Calculated properties

## Cr1 P4 Zn3 (P2₁/c, #14)
r2SCAN+rVV10 results
remark: the magnetic order is undecided
largest atomic magnetic moment: 2.59 Bohr magnetons
magnetization: 0.25 T
absolute spin polarisation at the Fermi level: 16 %
FM stabilisation energy against the most favourable competing order: -1 meV per magnetic atom

## Co2 Nb1 (I4/mmm, #139), double counting: fixed, bands: r2scan, kelvin: 600
r2SCAN+DMFT at 600 K with a fixed double counting results
magnetic-ion PDOS normalized to the total DOS at the poorer DMFT gap edge (0 when the gap is absent or determined by a wide band): 0.00 %

## K2HgSnTe4 (I-42m)
r2SCAN+rVV10 results
B0: 21 GPa

## As3 Fe4 La8 N12 Si1 Ti4 (P4mm, #99), (111)-oriented surface
DFT-r2SCAN results
surface energy γ: 1.27 J/m²

## Ca2 Cd1 Mg3 Ni1 S7 (R3m, #160)
DFT-r2SCAN results
largest atomic magnetic moment: 1.46 Bohr magnetons
magnetization: 0.00 T
FM stabilisation energy against the most favourable competing order: -7.3 meV per magnetic atom

## Cu2 O3 V1 (C2/m, #12)
r2SCAN+U results
formation energy per atom: -1.46 eV/atom

## Ba3 Li1 O6 Ru1 (R3̄c, #167)
DFT-r2SCAN results
shear modulus: 39 GPa
E-modulus: 102 GPa

## Mo3 O12 Sr5 (P2₁/c, #14)
DFT-r2SCAN results
largest atomic magnetic moment: 0.54 Bohr magnetons
magnetization: 0.00 T
absolute spin polarisation at the Fermi level: 0.00 %

## Na4 S1 Se4 W1 (Pna2₁, #33)
DFT-r2SCAN results
magnetization M: 0.00 μB/atom

## In2 N5 Nb1 Zn2 (C2, #5)
DFT-r2SCAN results
volume: 13.7 A^3/atom

## F4 O4 Os1 Sc1 Tl4 (Cmmm, #65)
DFT-HSE06 results
theoretical band-gap energy: 2.17 eV

## Fe3 Mn4 Sb3 (R3m, #160)
r2SCAN+rVV10 results
magnetization M: 1.89 μB/atom